DFT results

We ran optB88-vdW//rev-vdW-DF2 on the reaction cyclo[CCCHCHCH]* → CCHCHCHC* on Si-terminated C49-TiSi2(021) (axes a < c < b) (remark: the same calculation in rev-vdW-DF2 missed its lab check; a much lower path may exist) and found that its activation barrier from the adsorbed reactant is 1.40 eV.